Calculated properties

* bare TiN(100), reaction RuCp2 → C10H9Ru* + H* (by C-H scission, on the surface's metal atoms; RuCp2 = bis(cyclopentadienyl)ruthenium) at a full inhibitor layer of butylphosphonic acid (bound by BuPO3H2 → PC4H10O3* + ½ H2; 5.6 per nm²), less one molecule per cell,, 1.78 nm² cell, gas at 10 Pa: transition-state theory on r2SCAN+rVV10 (remark: not checked against measurements; from a constrained structure, not a true saddle; with estimated vibrations) log10 of the prefactor of the reaction from the adsorbed state in s⁻¹ (250 °C) 12.8, log10 of the rate constant of the reaction from the adsorbed state in s⁻¹ (250 °C) -37.5
* Si adatom on Mo/Si-terminated A15 Mo3Si(211), ideal cut, lowest-energy termination: DFT (PBEsol) (remark: the same calculation in r2SCAN missed its lab check on pure metals' adatoms; a lower path may exist; this ideal face wouldn't be stable in equilibrium) migration barrier (along [01-1]) 1.56 eV
* Si(nPr)Cl3 adsorbed on Si(100)-(2×1), with one OH and one H on each dimer, and every OH on the same side of the row, coverage 0.85 per nm², intact: rev-vdW-DF2//r2SCAN+rVV10 (remark: not checked against measurements) adsorption energy (negative if bound) -0.47 eV
* scandium trialuminide (Al3Sc), type A step (close-packed edge, {100}-type riser) between (111) terraces, L12 structure, unreconstructed, one layer high, from the vicinal (112) surface with terraces 6.7 Å wide, lowest-energy edge termination in PBEsol at midway chemical potentials, whose least coordinated atom is Sc with 7 neighbours, with 0.33 more Sc atoms per period than the crystal and its terraces would have: LDA on rescaled PBEsol geometries (remark: the same calculation in r2SCAN+rVV10 missed its lab check) step formation energy per period (chemical potentials midway between the pure elements' limits) 561 meV, step formation energy per length (chemical potentials midway between the pure elements' limits) 98.2 meV/Å, step formation energy per period (Al-rich, at pure Al's chemical potential) 893 meV, step formation energy per period (Sc-rich, at pure Sc's chemical potential) 229 meV
* α-cristobalite SiO2(101) surface with 4.9 single silanol groups per nm², O atom (in C7H11HfO2; bonded to H and Hf; accepting an H bond from O, donating an H bond to O) of the adsorbed product of the step O-Hf(MeCp)2(OMe)* + H2O → O-Hf(MeCp)(OH)(OMe)* + MeCpH (earlier: Hf(MeCp)2Me(OMe) binds at O-H and loses Me as CH4), coverage 0.61 per nm²: r2SCAN ΔSCF on r2SCAN+rVV10 geometries (remark: not checked against measurements; the product may have lower forms) core-level O 1s binding-energy shift (relative to O bonded to 2 H in gaseous H2O) -2.62 eV, initial-state part of the O 1s shift (relative to O bonded to 2 H in gaseous H2O) 0.25 eV, final-state (screening) part of the O 1s shift (relative to O bonded to 2 H in gaseous H2O) -2.87 eV
* AlMeCl2 adsorbed on Ru(0001), with a quarter layer of O in hcp hollows (2×2), coverage 0.99 per nm², intact: r2SCAN+rVV10 (remark: not checked against measurements; counts from the monomer, though the vapour can be largely dimers) adsorption energy (negative if bound) -2.49 eV
* zinc-blende aluminum arsenide (#216), nickel at an interstitial site, with the pure elements as reservoirs: rev-vdW-DF2 with HSE06 band edges (remark: a lower state may be missing; not checked against measurements) formation energy with Fermi level in mid gap 1.21 eV, most stable charge with Fermi level in mid gap 0.00 e
* H-covered Si(001)-2×1, with its top three layers of Ge, reaction H* + H* → H2(g) (recombinative desorption; both atoms leave one Ge atom) with both atoms from the first of two neighbouring top atoms that aren't dimerised (GeH-H and GeH-H), 2.36 nm² cell: transition-state theory on r2SCAN+rVV10 (remark: this method missed its lab check on barriers) log10 of the rate constant of crossing the barrier in s⁻¹ (400 °C) 1.8, log10 of the rate constant of crossing the barrier in s⁻¹ (600 °C) 4.5, log10 of the rate constant of crossing the barrier in s⁻¹ (800 °C) 6.3, log10 of the rate constant of crossing the barrier in s⁻¹ (1000 °C) 7.5
* 4H-silicon carbide, silicon-site titanium, 4H polytype, charge -1, spin 1/2, on the quasi-cubic site of Si, about C1 symmetry, nucleus: Si with 4 C at 1.84 to 1.90 Å, 3.18 Å from the atom with the most spin, the higher in isotropic coupling's size of 2 such: HSE06 hybrid DFT (remark: not fully relaxed; sensitive to the k-mesh; rough, as it's sensitive to the k-mesh; the isotropic part lacks core polarization) isotropic ²⁹Si hyperfine coupling a -38.5 MHz, axial ²⁹Si hyperfine coupling b (A∥ = a + 2b) -1.47 MHz
* m-ZrO2 (-111) slab in vacuum (P21/c, 5 cation layers), with 4 H2O taken up on each face per 44 Å² cell: one-shot HSE06 on r2SCAN+rVV10 orbitals and geometries (remark: this method missed its lab check; some molecules are loosely bound and turn easily; sensitive to the arrangement of H; the k-mesh can miss a band edge) ionisation energy (from the bulk band edge, mean of both faces) 6.29 eV
* RhAl (Pm-3m), slip by 1/2[1-11] on (110), under 3% compressive strain along the plane's normal, counting the work against that constant stress: r2SCAN meta-GGA (remark: not checked against measurements) greatest restoring stress (relaxed only along the normal) 16.73 GPa, fault energy after the whole slip (relaxed only along the normal) 1673 mJ/m²
* dissociation of gaseous GeH2(OH) into GeH2 and OH: ωB97M-V//ωB97X-D3(BJ) (remark: not checked against measurements) bond dissociation energy at 0 K 3.08 eV
* a single W adatom on W(110) under 1.5% of biaxial tension: transition-state theory on r2SCAN+rVV10 (remark: not checked against measurements) rate per path of hopping in the easiest direction (25 °C) 3.1e-05 s⁻¹, rate per path of hopping in the easiest direction (100 °C) 0.070 s⁻¹, rate per path of hopping in the easiest direction (250 °C) 470 s⁻¹, rate per path of hopping in the easiest direction (400 °C) 62000 s⁻¹
* zinc blende GaN with Yb on 4.17% of the cation sites, stress-free, one quasi-random Ga46Yb2N48 cell: DFT-LDA (remark: not checked against measurements) energy relative to the wurtzite phase 16.1 meV per formula unit
* W native oxide, modeled as a-WO3 with 4.1 OH/nm², reaction O-H* + Hf(NMe2)4 → O-Hf(NMe2)3* + HNMe2 (Hf(NMe2)4 = tetrakis(dimethylamido)hafnium) at a full inhibitor layer of trimethoxy(propyl)silane (bound by Si(nPr)(OMe)3 + H* → SiC5H13O2* + CH4O; 2.0 per nm²), 1.46 nm² cell, gas at 10 Pa: transition-state theory on r2SCAN+rVV10 (remark: not checked against measurements; from a constrained structure, not a true saddle; one patch of a glass that a learned potential made; with estimated vibrations) log10 of the reaction probability per collision (250 °C) -13.9
* a-Si3N4 with 4.3 NH2/nm² and 4.3 NH/nm², reaction N-[C3H7Cl2Si]* + Ru(EtCp)2 → N-Ru(EtCp)* + [C3H7Cl2Si]EtCp (Ru(EtCp)2 = bis(ethylcyclopentadienyl)ruthenium) at a full inhibitor layer of trichloro(propyl)silane (bound by Si(nPr)Cl3 + H* → SiC3H7Cl2* + HCl; 2.6 per nm²), 1.16 nm² cell, gas at 10 Pa: transition-state theory on optB88-vdW//r2SCAN+rVV10 (remark: not checked against measurements; from a constrained structure, not a true saddle; its edge-sharing tetrahedra may be unusually reactive; one patch of a glass that a learned potential made; the final products' energy is unknown; the slab has a lower form; with estimated vibrations) log10 of the net rate per site in s⁻¹, ignoring competing reactions (150 °C) -61.5, log10 of the net rate per site in s⁻¹, ignoring competing reactions (250 °C) -50.0, log10 of the net rate per site in s⁻¹, ignoring competing reactions (350 °C) -42.2
* gaseous SeCl(OMe)⁺, doublet, cation of: chloro(methoxo)selenium: ωB97X-D3(BJ) Hirshfeld charge on the Se atom 0.67 e, Hirshfeld charge on the Cl atom 0.14 e, Hirshfeld charge on the methoxo ligand 0.18 e, Hirshfeld spin population on the Se atom 0.63, Hirshfeld spin population on the Cl atom 0.13, Hirshfeld spin population on the methoxo ligand 0.24
* sinoite (disilicon dinitride oxide), nitrogen-site sulfur: HSE06 hybrid DFT distance from the S atom to its nearest neighbour, Si (charge +1) 2.11 Å, displacement of the S atom from the lattice site (charge +1) 0.70 Å, distance from the S atom to its nearest neighbour, Si (charge -1) 2.04 Å, displacement of the S atom from the lattice site (charge -1) 1.95 Å, distance from the S atom to its nearest neighbour, Si (charge -3) 2.26 Å, displacement of the S atom from the lattice site (charge -3) 2.09 Å
* H2S adsorbed on fluorinated bixbyite Y2O3(111), with 3.1 bridging F per nm², coverage 0.52 per nm², intact: HSE06-D3//r2SCAN+rVV10 (remark: not checked against measurements; at best metastable, as a reacted form is lower in r2SCAN+rVV10) adsorption energy (negative if bound) -0.80 eV
* gaseous HfO(OH), name: hydroxooxohafnium: binary-encounter-Bethe (BEB) theory on Hartree-Fock orbitals with an ωB97M-V threshold (remark: not checked against measurements; Hartree-Fock's electronic state may differ from DFT's) total electron-impact ionization cross section at 8 eV 0.142 Å², total electron-impact ionization cross section at 10 eV 0.581 Å², total electron-impact ionization cross section at 12 eV 0.956 Å², total electron-impact ionization cross section at 15 eV 1.93 Å², total electron-impact ionization cross section at 20 eV 3.57 Å², total electron-impact ionization cross section at 30 eV 5.64 Å²
* H-adsorbed Mo(110) (θ = 10.7 H/nm², initially adsorbate-free surface), 0.84 nm² cell: RPBE//r2SCAN+rVV10 (remark: r2SCAN+rVV10 missed its lab check on level shifts) work function 4.48 eV, change in work function from the unmodified surface 0.10 eV
* O vacancy near the interface of monoclinic-phase HfO2(001) on an amorphous SiO2 layer, 2.5 Å into the monoclinic HfO2 from interface 1, total charge +1, reaction: H in the O vacancy → the vacancy + H on a nearby anion: r2SCAN meta-GGA (remark: one path at one site in one model; only H's modes are counted; not checked against measurements) zero-point correction to the forward barrier (with hydrogen) 0.002 eV, zero-point correction to the forward barrier (with deuterium) 0.001 eV, zero-point correction to the reverse barrier (with hydrogen) -0.110 eV, zero-point correction to the reverse barrier (with deuterium) -0.078 eV, zero-point correction to the reaction energy (with hydrogen) 0.112 eV, zero-point correction to the reaction energy (with deuterium) 0.079 eV
* hydroxylated hexagonal La2O3(0001), with 10.0 OH per nm², surface O atom (bonded to 2 La, and to Zr of the adsorbate; level with the adsorbate-free surface's top heavy atom) beside the adsorbed product of the step O-H* + ZrCp(NMe2)3 → O-Zr(C5H5)(NMe2)2* + HNMe2, coverage 0.83 per nm²: r2SCAN ΔSCF on r2SCAN+rVV10 geometries (remark: its lab check passed, but had no case like this; one of several forms of this termination; the surface is metastable, as it has a lower form; the substrate's O line converged slowly; the product may have lower forms) initial-state part of the O 1s shift (relative to the substrate's own line) 0.46 eV
* P42/nmc HfO2 containing 3.12 cation% Y, 3.12 cation% Gd and compensating vacancies on 1.56% of O sites, stress-free, one quasi-random Hf30YGdO63 cell: DFT (PBEsol) (remark: the same calculation in r2SCAN+rVV10 missed its lab check; functionals disagree widely) mean static permittivity (at fixed strain) 61.4, lowest principal static permittivity (at fixed strain) 21.6, middle principal static permittivity (at fixed strain) 78.5, highest principal static permittivity (at fixed strain) 84.0